When the reaction Rh(C2H4)2(acac)* → Rh(C2H4)2* + acac* on Rh(111) precovered with 5.1 C2H5 per nm² (1.57 nm² cell, acac: acetylacetonate) is calculated with optB88-vdW//rev-vdW-DF2 (remark: the same calculation in rev-vdW-DF2 missed its lab check on clean surfaces' barriers; DFT didn't follow the whole path), the intrinsic activation energy of the surface step, from the adsorbed reactant is 2.83 eV and the transition-state energy relative to the gas-phase reactant is 1.87 eV.
We ran r2SCAN+rVV10//rev-vdW-DF2 on the reaction Hf(NH3)Cp2Cl2* → HfCp2Cl2* + NH3* on Hf/N-terminated HfN(100) (remark: the same calculation in rev-vdW-DF2 missed its lab check; only an estimate, as no saddle converged) and found that its intrinsic activation energy of the surface step, from the adsorbed reactant is 0.16 eV.
When the reaction Mo(CH2CHCH2)Cp(CO)2* → Mo(cyclo[CCHCHCHCH])(CH2CHCH2)(CO)2* + H* on Mo(110) precovered with 11.4 O per nm² (surface cell area 1.75 nm²) is calculated with rev-vdW-DF2 (remark: this method missed its lab check on clean surfaces' barriers; the layer rearranges into a higher form than its reference, and a lower one may exist; the layer has a lower arrangement that the search missed), the intrinsic activation energy of the surface step, from the adsorbed reactant is 1.88 eV.
We ran RPBE//rev-vdW-DF2 on the reaction Co(CH2CHCH2)(CO)2* → Co(CH2CHCH2)(CO)* + CO* on Co/Si-terminated CoSi2(110) (remark: the saddle is mainly another motion than the bond's breaking) and found that its intrinsic activation energy of the surface step, from the adsorbed reactant is 0.64 eV.
When the reaction AlH* → Al* + H* on Al/Cu-terminated η2-CuAl(001) (axes b < c < a) is calculated with RPBE//rev-vdW-DF2, the intrinsic activation energy of the surface step, from the adsorbed reactant is 0.63 eV.
When the reaction Ni(cyclo[C(CHCH3)CHCHCHCH])(EtCp)* → Ni(EtCp)* + cyclo[C(CHCH3)CHCHCHCH]* on Al-terminated Ni2Al3(10-11) is calculated with RPBE//rev-vdW-DF2, the intrinsic activation energy of the surface step, from the adsorbed reactant is 0.34 eV.
We ran optB88-vdW//rev-vdW-DF2 on the reaction Si3H8* → SiH3SiH2SiH2* + H* on Si-terminated tetragonal MoSi2(112) precovered with 8.1 Cl per nm² (1.24 nm² cell) (remark: the same calculation in rev-vdW-DF2 missed its lab check on clean surfaces' barriers; the surface itself rearranges; the layer has a lower arrangement that the search missed; the layer rearranges into a higher form than its reference, and a lower one may exist; may include a further rebuilding of the surface) and found that its intrinsic activation energy of the surface step, from the adsorbed reactant is 1.78 eV.
We ran r2SCAN+rVV10//rev-vdW-DF2 on bond cleavage in SiI2CH3* to yield CH3* and SiI2* on the Si-terminated HfSi(210) slab (bulk cell with b < c < a) (remark: the same calculation in rev-vdW-DF2 missed its lab check; only an estimate, as no saddle converged) and found that its intrinsic activation energy of the surface step, from the adsorbed reactant is 2.18 eV.
When SiH3N(CH3)2* → SiH2N(CH3)2* + H* on Si-terminated IrSi(011) (b < a < c) with 7.6 Cl nm⁻² preadsorbed (surface cell area 1.57 nm²) is calculated with rev-vdW-DF2 (remark: this method missed its lab check on clean surfaces' barriers; it may split as it lands; the layer rearranges into a higher form than its reference, and a lower one may exist), the intrinsic activation energy of the surface step, from the adsorbed reactant is 0.43 eV.
When the reaction CH3N(CH2)CH2CH(CH3)O* → CH3NCH2CH(CH3)O* + CH2* on Al/Cu-terminated θ-CuAl2(101) is calculated with rev-vdW-DF2 (remark: this method missed its lab check; the surface itself rearranges), the intrinsic activation energy of the surface step, from the adsorbed reactant is 1.16 eV.
When the reaction NH3* → NH2* + H* on Ru/Si-terminated CsCl-type RuSi(110) precovered with 6.2 N per nm² (surface cell area 0.97 nm²) is calculated with optB88-vdW//rev-vdW-DF2 (remark: the same calculation in rev-vdW-DF2 missed its lab check on clean surfaces' barriers; the surface itself rearranges), the intrinsic activation energy of the surface step, from the adsorbed reactant is 1.32 eV and the ΔE_a,app (covered − clean), with gas-phase reference states is -0.45 eV.
When the reaction AlCl2F* → AlCl2* + F* on Al-terminated D023-ZrAl3(110) is calculated with optB88-vdW//rev-vdW-DF2 (remark: the same calculation in rev-vdW-DF2 missed its lab check), the intrinsic activation energy of the surface step, from the adsorbed reactant is 0.52 eV and the transition-state energy relative to the gas-phase reactant is -1.78 eV.
We ran optB88-vdW//rev-vdW-DF2 on the bond-breaking step Al(CH3)2Cl* → Al(CH3)Cl* + CH3* on Al/Ni-terminated NiAl(110) with a pre-adsorbed iPr-dad layer of 1.2 nm⁻² (1.64 nm² cell, iPr-dad: 1,4-diisopropyl-1,4-diazabutadiene) (remark: the same calculation in rev-vdW-DF2 missed its lab check on clean surfaces' barriers) and found that its intrinsic activation energy of the surface step, from the adsorbed reactant is 0.55 eV and its transition-state energy relative to the gas-phase reactant is -0.96 eV.
We ran rev-vdW-DF2 on CH3CH2OH* dissociation into CH2CH2OH* + H* on the Ru(0001) surface at an acac coverage of 2.5 nm⁻² (1.59 nm² cell, acac: acetylacetonate) (remark: this method missed its lab check on clean surfaces' barriers) and found that its intrinsic activation energy of the surface step, from the adsorbed reactant is 0.70 eV and its E_TS − E(separately adsorbed products) is 0.44 eV.
We ran optB88-vdW//rev-vdW-DF2 on the reaction CH* → C* + H* on Si-terminated tetragonal WSi2(112) precovered with 4.8 Cl per nm² (surface cell area 1.24 nm²) (remark: the same calculation in rev-vdW-DF2 missed its lab check on clean surfaces' barriers; the surface itself rearranges) and found that its intrinsic activation energy of the surface step, from the adsorbed reactant is 1.86 eV, its E_TS − E(separately adsorbed products) is 0.63 eV and its ΔE_a,app (covered − clean), with gas-phase reference states is -0.03 eV.
When the reaction RuH(PF3)3* → RuH(PF3)2* + PF3* on Al/Ru-terminated RuAl(110) is calculated with r2SCAN+rVV10//rev-vdW-DF2 (remark: the same calculation in rev-vdW-DF2 missed its lab check; an earlier saddle may be higher; the slab's lower magnetic state isn't used), the intrinsic activation energy of the surface step, from the adsorbed reactant is 0.29 eV.